| Compound | Symmetry | System | Functional | Result |
|---|---|---|---|---|
| ordered Sn0.5Si0.5O2 (100) surface | P-421m, tetragonal | t_film = 4.5 Å | rigid-ion Morse (force field) | surface energy 1.3 J/m² |
| CrSBr | Pmmn | sheet, 1 layer | LDA | largest spin moment on one atom 3.213 μB |
| NiAs-type chromium antimonide (10-10) surface | - | t_film = 6.7 Å | LDA | surface energy 1.4 J/m² |
| CuPt-ordered GaAs0.5Sb0.5 (11-20) surface | - | t_film = 10.4 Å | GGA-PBEsol | mean distance to the nearest neighbour 2.491 Å; distance between the film's outermost nuclei 9.149 Å; shortest distance between two atoms 2.423 Å |
| Al1 Bi3 Ga2 | P3m1, trigonal | neutral Bi-on-Ga antisite defect (site 2 of 2), 24-atom supercell, elemental reference states | SevenNet-0 (machine-learned potential) | formation energy 0.4 eV |
| double perovskite Sr2LiReO6 | Fm-3m, cubic | - | GGA-PBE | calculated band gap 1.8 eV |
| aluminium tantalate | - | (001) surface slab, ~10 Å thick, outermost O replaced by Se | SCAN | ionization energy 6.3 eV |
| Al1 As1 Ga2 Sb2 | Cm, monoclinic | neutral Al interstitial, 36-atom supercell, elemental reference states | SevenNet-l3i5 (machine-learned potential) | formation energy 1.0 eV |